Simulation summary

Within PBE+D3(BJ), the (110) surface of KF (space group Fm-3m) (5.6 Å film) is found to have a theoretical direct band gap of 4.380 eV. Experimentally, bulk KF (rock-salt, Fm-3m) has a band gap of 11.0 eV (approximate). Within rVV10, the (010) surface of Sc4InN5 (space group Immm) (4.6 Å film) is found to have an ionization potential of 4.09 eV. K2ClI (space group R-3m) was studied in DFT-LDA, where its volume equals 33.0 Å3/atom. B substituting for Si (BSi) in rhombohedral WSiC₂ (space group No. 160) (sublattice concentration 1/7) was studied in r2SCAN+SOC (remark: doubtful: it includes the strain energy of another functional's geometry), where its ΔE_sub equals 1.28 eV. Within r²SCAN, the (100) surface of BSbO4 (space group I-4) (4.8 Å film) is found to have a mean nearest-neighbour (NN) spacing of 1.498 Å, a vertical distance between the film's topmost and bottommost nuclei of 3.790 Å and a minimum distance between any two atoms of 1.352 Å. F substituting for O (FO) in CaCl2-type GeO₂ (space group No. 58) (1-in-16 doping, with -1% equibiaxial strain parallel to (100)) was studied in SCAN (remark: doubtful: it includes the strain energy of another functional's geometry), where its ΔE_sub equals 1.50 eV. Within GGA-PBEsol, cubic SnInK (space group No. 216) (remark: doubtful) is found to have an electronic density of states near the Fermi level (within about 0.4 eV) of 0.113 states/eV per atom. orthorhombic NiPdSi₂ (010) (space group No. 26) (17.5-Å-thick slab) was studied in GGA-PBE, where its work function φ equals 4.29 eV. rhombohedral Ni₂CoRh₃ (space group No. 155) was studied in GGA-PBEsol, where its E_form equals 0.07 eV atom⁻¹. Within GGA-PBE, Pb substituting for Na (PbNa) in tetragonal LuNaO₂ (space group No. 141) (sublattice concentration 1/8) is found to have a theoretical largest energy gap near the Fermi level of 2.178 eV and a theoretical energy of the lowest unoccupied state relative to the highest occupied state of 0.472 eV. Within DFT-LDA, monoclinic SnPb₂Cs₄GeI₁₂ (space group No. 6) is found to have a reciprocal of the direction-averaged inverse hole effective mass of 1.046 mₑ and an energy of mixing ΔE_mix (reference states: Cs₂PbSnI₆ and Cs₂PbGeI₆, both in space group Pmc21) of 0.430 meV/atom. Neutral P on the In site (PIn) (next to 4 As) in orthorhombic GaIn₃PAs₃ (space group No. 25) (32-atom host supercell, chemical potentials taken from the elemental phases) was studied in PET-OMat-S (machine-learned potential), where its defect formation energy equals 1.77 eV. A neutral N vacancy (next to 1 Ga and 3 In) in InGaN2 (space group P3m1) (36-atom cell, from the pure elements) was studied in PET-OMat-S (machine-learned potential), where its defect formation energy equals 0.97 eV. A (100)-oriented slab of NiCoFe (t_film ≈ 12 Å, surface ∥ parent {0001}_hex) was studied in r²SCAN, where its net magnetic moment μ equals 1.70 μB/atom. Within GGA-PBE, orthorhombic AlNiLaSb (100) (space group No. 31) (4.2-Å-thick slab) is found to have a surface formation energy of 0.76 J/m2. cubic SnCoAg₂ (110) (space group No. 216) (6.7-Å-thick slab) was studied in PET-OMat-S (machine-learned potential), where its surface formation energy equals 0.72 J/m2. Within r²SCAN, a neutral Fe-on-Ni antisite (site 2 of 2) in FeCoNi2B4 (space group Pm) (32-atom cell) (remark: doubtful: the average over energy may be far from the value at the Fermi level itself, and can even change the other way) is found to have an electronic density of states near the Fermi level (within about 0.4 eV) of 0.371 states/eV per atom. Within PBEsol+D3, rhombohedral ordered Mg₀.₅Zn₀.₅O (112̄0) (space group No. 160) (6.5-Å-thick slab) (remark: doubtful: it includes the strain energy of another functional's geometry) is found to have a surface formation energy of 1.57 J/m2. rock salt SnP was studied in SevenNet-0 (machine-learned potential), where its volume equals 21.8 Å3/atom. hexagonal ZnSe (101̄0) (10.3-Å-thick slab) was studied in GGA-PBEsol, where its surface formation energy equals 0.37 J/m2. In the lab, ZnSe (F-43m) shows a surface energy of 0.6 J/m² ((110) face, fracture energy, fracture experiments). Within GGA-PBE, the neutral Ni vacancy (VNi) in hexagonal NiCeAs (space group No. 194) (24-atom host supercell, chemical potentials taken from the elemental phases) (remark: doubtful: it includes the strain energy of another functional's geometry) is found to have a defect formation energy of 0.67 eV. trigonal Ni₂PdPtSi₂ (space group No. 156) was studied in MACE-MPA-0 (machine-learned potential), where its volume equals 13.6 Å3/atom. Within PW91, orthorhombic SnTiPb₂O₆ (space group No. 25) is found to have a theoretical largest energy gap near the Fermi level of 1.705 eV and a theoretical energy of the lowest unoccupied state relative to the highest occupied state of 1.705 eV. tetragonal Pb₃CdS₂Se₂ (space group No. 139) was studied in r²SCAN, where its ρ equals 7.472 g/cm³, its mean nearest-neighbour (NN) spacing equals 2.895 Å, its lattice parameter along the a axis equals 5.977 Å, its unit-cell parameter c equals 11.89 Å, its average bond length from Pb to its 6 closest atoms equals 3.011 Å and its average bond length from Cd to its 6 closest atoms equals 2.912 Å.